Computed values

PBE0-D3(BJ)//ωB97X-D3(BJ) predicts that the gas-phase ion-pair dissociation e⁻ + TiCl4(AsH3) → TiCl3(AsH3)⁺ + Cl⁻ + e⁻ (remark: not checked against measurements) has a minimum energy thermochemically required for the reaction at 0 K of 7.28 eV.

r2SCAN molecular dynamics gives one impact of a neutral 25 eV Ar atom on Cl-terminated Si0.5Ge0.5(100)-(2×1) (one Cl per dimer atom) (incident along the normal, on a line that passes 0.53 Å from Cl 2.0 Å above the top and 1.22 Å from Ge at the top, slab at 0 K, depths below the host's highest atom, negative above it) (remark: one trajectory, not a mean) a kinetic energy of the projectile at t = 43.2 fs of 5.38 eV, a kinetic energy of the projectile at t = 55.9 fs of 5.06 eV, a kinetic energy of the projectile at t = 87.9 fs of 3.46 eV, a kinetic energy of the projectile at t = 118.9 fs of 3.59 eV, a kinetic energy of the projectile at t = 133.9 fs of 3.61 eV and a kinetic energy of the projectile at t = 163.9 fs of 3.65 eV.

transition-state theory on optB88-vdW//r2SCAN+rVV10 predicts that the reaction O-H* + MoO2Cl2 → O-MoO2Cl* + HCl at a full inhibitor layer of (dimethylamino)trimethylsilane (bound by SiMe3(NMe2) + H* → SiC3H9* + C2H7N; 2.5 per nm²), less one molecule per cell, on amorphous Si2N2O functionalized with NH2 at 1.7/nm², OH at 3.4/nm² and NH at 3.4/nm² (10 Pa gas pressure, 1.18 nm² cell) (remark: not checked against measurements; its edge-sharing tetrahedra may be unusually reactive; one patch of a glass that a learned potential made; the slab has a lower form; with estimated vibrations) has an Arrhenius activation energy of the reaction from the adsorbed state at 400 °C of 0.47 eV, a log10 of the rate constant from the adsorbed state in s⁻¹ at 400 °C of 9.7 and a log10 of the reactive uptake coefficient at 400 °C of -0.9.

r2SCAN-D4//ωB97X-D3(BJ) predicts that the gas-phase ion-pair dissociation e⁻ + CrBr2 → CrBr⁺ + Br⁻ + e⁻ (remark: not checked against measurements; an electronic state is unsure) has a minimum energy thermochemically required for the reaction at 0 K of 8.18 eV.